We ran MACE-MPA-0 (machine-learned potential) on PtPdAgIn [#47] and found that its E_form is -0.34 eV atom⁻¹.

We ran PET-OMAD-S (machine-learned potential) on TaNb5C6 [#174] and found that its E_form is -0.17 eV atom⁻¹.

We ran mBEEF on Hf2Nb2Al3 [#191] and found that its E_form is -0.26 eV atom⁻¹.

When BaK2HfSe3S [#1] is calculated with BEEF-vdW, the E_form is -1.58 eV atom⁻¹.

When Zr3Ti3Te4 [#38] is calculated with PET-OMAD-S (machine-learned potential) (remark: doubtful: it includes the strain energy of another functional's geometry), the E_form is -0.61 eV atom⁻¹.

We ran HSE06 on RuSe2 [P42/mnm] and found that its E_form is -0.22 eV atom⁻¹. As measured, RuSe2 (Pa-3) has a formation enthalpy of -38.6 kcal/mol (298 K).

When Sr2In2O5 [#123] is calculated with r2SCAN, the E_form is -2.26 eV atom⁻¹.

We ran HSE06 on ScZrCoZn [P4mm] and found that its E_form is -0.44 eV atom⁻¹.